DFT results

formula & space group & system & theory & result \\
\hline
IrLa6O12 & R-3 & under uniaxial strain of +1.6% in the [0001] direction & hybrid DFT (HSE06) & max. atomic spin moment ms 1.494 μB; energy relative to the unstrained structure 1.843 meV per atom; tension-positive uniaxial stress 2.268 GPa \\
Mn2Cd3SeTe4 & I-4m2 & using the Cd3Zn2SeTe4 cell parameters & hybrid DFT (HSE06) & max. atomic spin moment ms 4.514 μB \\